DFT results

Q: What does PBEsol give for hexagonal La₅ZnPb₃ (P6₃/mcm)?
A: The K0 is 51 GPa.

Q: What does PET-OMAD-S (machine-learned potential) give for Na3LaAs2 (C2/m)?
A: The K0 is 39 GPa.

Q: What does MACE-MPA-0+D3(BJ) (machine-learned potential) give for monoclinic WMo₄S₄Se₆ (Cm)?
A: The K0 is 66 GPa.

Q: What does SevenNet-l3i5+D3(BJ) (machine-learned potential) give for In5P3As2 (C2)?
A: The K0 is 62 GPa.

Q: What does PBEsol give for Au2Cu3 (R-3m)?
A: The K0 is 152 GPa.

Q: What does PBEsol give for orthorhombic Fr₂Cs₂CuBr₃ (Cmmm)?
A: The K0 is 11 GPa.

Task: estimate the PBEsol result for Ba2SrAlO (P4/mmm).
Answer: K0 38 GPa

Task: estimate the MACE-MPA-0+D3(BJ) (machine-learned potential) result for orthorhombic Sn₂ZnO₃ (Pmmn).
Answer: K0 36 GPa